Calculated properties

| Formula | System | Functional | Remark | ¹⁴N A-tensor eigenvalue of smallest magnitude [MHz] | Intermediate-magnitude principal value of the ¹⁴N hyperfine tensor [MHz] | Principal ¹⁴N hyperfine coupling constant of largest magnitude [MHz] | Core-polarization contribution to the ¹⁴N isotropic hyperfine coupling constant [MHz] |
|---|---|---|---|---|---|---|---|
| wurtzite AlN | B–B complex (B_Al–B_Al), charge -1, spin 1/2, about C1 symmetry, nucleus: N with 1 B at 1.58 Å and 3 Al at 1.91 to 1.92 Å, 1.58 Å from the atom with the most spin | hybrid DFT (HSE06) | this charge is never the stable one | 11.2 | 11.4 | 17.4 | -0.92 |